DFT results

Within DFT-r2SCAN, orthorhombic Ga₄PtRhSc₂ (space group Amm2) is found to have a ħω_p (intraband, unscreened) of 4.58 eV, a lowest bare plasma energy over all polarisations of 4.07 eV, a lowest plasmon frequency of 14.56 eV, a plasmonic FOM (−Re ε/Im ε) at 633 nm of 0.13, a solar absorptance at zero transmittance of 43 % and a VLT (10 nm film) of 29 %.

tetragonal AgIr₄Sc₅ (space group P4/mmm) was studied in DFT-r2SCAN, where its ħω_p (intraband, unscreened) equals 3.68 eV, its lowest bare plasma energy over all polarisations equals 3.53 eV, its lowest plasmon frequency equals 12.23 eV, its plasmonic FOM (−Re ε/Im ε) at 633 nm equals 0.70, its solar absorptance at zero transmittance equals 39 % and its VLT (10 nm film) equals 41 %.

AuBe5-type Ni₅U was studied in DFT-r2SCAN, where its ħω_p (intraband, unscreened) equals 1.84 eV, its lowest plasmon frequency equals 11.31 eV, its solar absorptance at zero transmittance equals 36 %, its VLT (10 nm film) equals 15 % and its mean imaginary part of the interband dielectric function from 800 to 2500 nm equals 68.

tetragonal AsLaPt₃ (space group I4mm) was studied in DFT-r2SCAN, where its ħω_p (intraband, unscreened) equals 3.67 eV, its lowest bare plasma energy over all polarisations equals 3.58 eV, its lowest plasmon frequency equals 13.46 eV, its solar absorptance at zero transmittance equals 46 %, its VLT (10 nm film) equals 28 % and its width of the hyperbolic frequency range equals 0.00 eV.

Within DFT-r2SCAN, orthorhombic GeHf₂Rh₅ (space group Pbam) is found to have a ħω_p (intraband, unscreened) of 2.66 eV, a lowest bare plasma energy over all polarisations of 2.07 eV, a lowest plasmon frequency of 14.13 eV, a solar absorptance at zero transmittance of 47 %, a VLT (10 nm film) of 17 % and a width of the hyperbolic frequency range of 0.00 eV.

hexagonal Sc₃Ti (space group P6₃/mmc) was studied in DFT-r2SCAN, where its ħω_p (intraband, unscreened) equals 2.54 eV, its lowest bare plasma energy over all polarisations equals 2.01 eV, its lowest plasmon frequency equals 7.59 eV, its plasmonic FOM (−Re ε/Im ε) at 633 nm equals 0.02, its solar absorptance at zero transmittance equals 45 % and its VLT (10 nm film) equals 23 %.

Within DFT-r2SCAN, tetragonal RhSc₂Si₂ (space group P4/mbm) is found to have a ħω_p (intraband, unscreened) of 3.24 eV, a lowest bare plasma energy over all polarisations of 2.86 eV, a lowest plasmon frequency of 17.84 eV, a solar absorptance at zero transmittance of 51 %, a VLT (10 nm film) of 23 % and a width of the hyperbolic frequency range of 0.00 eV.

Within DFT-r2SCAN, Au2BiAs (space group R-3m) is found to have a ħω_p (intraband, unscreened) of 7.45 eV, a lowest bare plasma energy over all polarisations of 6.42 eV, a lowest plasmon frequency of 9.91 eV, a plasmonic FOM (−Re ε/Im ε) at 633 nm of 0.94, a solar absorptance at zero transmittance of 20 % and a VLT (10 nm film) of 15 %.

Within DFT-r2SCAN, MgZr2Au6 (space group C2/m) is found to have a ħω_p (intraband, unscreened) of 3.69 eV, a lowest bare plasma energy over all polarisations of 3.33 eV, a lowest plasmon frequency of 11.70 eV, a solar absorptance at zero transmittance of 47 %, a VLT (10 nm film) of 22 % and a width of the hyperbolic frequency range of 0.00 eV.

La2Mg4RhCu (space group Amm2) was studied in DFT-r2SCAN, where its ħω_p (intraband, unscreened) equals 3.03 eV, its lowest bare plasma energy over all polarisations equals 2.17 eV, its lowest plasmon frequency equals 11.34 eV, its plasmonic FOM (−Re ε/Im ε) at 633 nm equals 0.25, its solar absorptance at zero transmittance equals 39 % and its VLT (10 nm film) equals 25 %.

Within DFT-r2SCAN, SrLaPdAg (space group Amm2) is found to have a ħω_p (intraband, unscreened) of 3.81 eV, a lowest bare plasma energy over all polarisations of 3.44 eV, a lowest plasmon frequency of 8.59 eV, a plasmonic FOM (−Re ε/Im ε) at 633 nm of 0.20, a solar absorptance at zero transmittance of 44 % and a VLT (10 nm film) of 36 %.

orthorhombic Au₂PtY₅ (space group Pbam) was studied in DFT-r2SCAN, where its ħω_p (intraband, unscreened) equals 2.23 eV, its lowest bare plasma energy over all polarisations equals 1.65 eV, its lowest plasmon frequency equals 12.36 eV, its plasmonic FOM (−Re ε/Im ε) at 633 nm equals 0.22, its solar absorptance at zero transmittance equals 44 % and its VLT (10 nm film) equals 34 %.

Within DFT-r2SCAN, tetragonal Mn₃TaV₂ (space group P4/mmm) is found to have a ħω_p (intraband, unscreened) of 2.58 eV, a lowest bare plasma energy over all polarisations of 1.30 eV, a lowest plasmon frequency of 9.54 eV, a solar absorptance at zero transmittance of 42 %, a VLT (10 nm film) of 17 % and a width of the hyperbolic frequency range of 0.00 eV.

tetragonal MoPt₃ (space group P4/mmm) was studied in DFT-r2SCAN, where its ħω_p (intraband, unscreened) equals 7.14 eV, its lowest bare plasma energy over all polarisations equals 5.27 eV, its plasmonic FOM (−Re ε/Im ε) at 633 nm equals 0.49, its solar absorptance at zero transmittance equals 28 %, its VLT (10 nm film) equals 13 % and its width of the hyperbolic frequency range equals 0.00 eV.

Within DFT-r2SCAN, monoclinic HfN₄TaZr₂ (space group P2/m) is found to have a ħω_p (intraband, unscreened) of 8.39 eV, a lowest bare plasma energy over all polarisations of 7.74 eV, a lowest plasmon frequency of 3.67 eV, a width of the transparent region above the plasmon frequency of 0.00 eV, a plasmonic FOM (−Re ε/Im ε) at 633 nm of 5.6 and a solar absorptance at zero transmittance of 10 %.

Ca2Hg (space group Pnma) was studied in DFT-r2SCAN, where its ħω_p (intraband, unscreened) equals 2.91 eV, its lowest bare plasma energy over all polarisations equals 2.22 eV, its lowest plasmon frequency equals 7.54 eV, its plasmonic FOM (−Re ε/Im ε) at 633 nm equals 0.87, its solar absorptance at zero transmittance equals 34 % and its VLT (10 nm film) equals 41 %.

hexagonal AlBa (space group P6₃/mmc) was studied in r2SCAN+rVV10, where its ħω_p (intraband, unscreened) equals 1.56 eV, its lowest bare plasma energy over all polarisations equals 1.47 eV, its lowest plasmon frequency equals 9.13 eV, its plasmonic FOM (−Re ε/Im ε) at 633 nm equals 0.17, its solar absorptance at zero transmittance equals 53 % and its VLT (10 nm film) equals 42 %.

rhombohedral AuInLaPd (space group R3m) was studied in DFT-r2SCAN, where its ħω_p (intraband, unscreened) equals 5.04 eV, its lowest bare plasma energy over all polarisations equals 3.68 eV, its lowest plasmon frequency equals 11.25 eV, its plasmonic FOM (−Re ε/Im ε) at 633 nm equals 0.59, its solar absorptance at zero transmittance equals 40 % and its VLT (10 nm film) equals 47 %.

Within DFT-r2SCAN, orthorhombic In₅La₆Sn (space group Immm) is found to have a ħω_p (intraband, unscreened) of 2.84 eV, a lowest bare plasma energy over all polarisations of 2.62 eV, a lowest plasmon frequency of 11.68 eV, a plasmonic FOM (−Re ε/Im ε) at 633 nm of 0.31, a solar absorptance at zero transmittance of 38 % and a VLT (10 nm film) of 23 %.

triclinic C₂₄H₂₄Cl₆Sb (space group P-1) was studied in r2SCAN+rVV10, where its ħω_p (intraband, unscreened) equals 0.87 eV, its lowest bare plasma energy over all polarisations equals 0.05 eV, its lowest plasmon frequency equals 0.88 eV, its interband threshold energy Eib equals 6.27 eV, its width of the transparent region above the plasmon frequency equals 5.39 eV and its solar absorptance at zero transmittance equals 87 %.

Au3Sb2 (space group C2/c) was studied in DFT-r2SCAN, where its ħω_p (intraband, unscreened) equals 4.13 eV, its lowest bare plasma energy over all polarisations equals 3.79 eV, its lowest plasmon frequency equals 10.68 eV, its plasmonic FOM (−Re ε/Im ε) at 633 nm equals 0.22, its solar absorptance at zero transmittance equals 38 % and its VLT (10 nm film) equals 23 %.

hexagonal CuPb₃Zr₅ (space group P6₃/mcm) was studied in DFT-r2SCAN, where its ħω_p (intraband, unscreened) equals 2.70 eV, its lowest bare plasma energy over all polarisations equals 1.73 eV, its lowest plasmon frequency equals 15.43 eV, its solar absorptance at zero transmittance equals 49 %, its VLT (10 nm film) equals 25 % and its width of the hyperbolic frequency range equals 0.00 eV.

tetragonal Rh₅Sc₄Ti (space group P4/mmm) was studied in DFT-r2SCAN, where its ħω_p (intraband, unscreened) equals 3.70 eV, its lowest plasmon frequency equals 10.90 eV, its plasmonic FOM (−Re ε/Im ε) at 633 nm equals 0.28, its solar absorptance at zero transmittance equals 43 %, its VLT (10 nm film) equals 41 % and its width of the hyperbolic frequency range equals 0.00 eV.

Within DFT-r2SCAN, monoclinic La₄Si₂Sn₅ (space group P2/m) is found to have a ħω_p (intraband, unscreened) of 3.08 eV, a lowest bare plasma energy over all polarisations of 2.28 eV, a lowest plasmon frequency of 13.01 eV, a plasmonic FOM (−Re ε/Im ε) at 633 nm of 0.14, a solar absorptance at zero transmittance of 41 % and a VLT (10 nm film) of 26 %.